{"compound": "KMnPO4·H2O", "space_group": "Pmn21", "method": "r2SCAN+U+rVV10", "largest site-resolved magnetic moment [μ_B]": 4.21, "μ_0M_s [T]": 0.00, "energy of the lowest non-ferromagnetic order relative to the ferromagnetic state [meV per magnetic atom]": -10}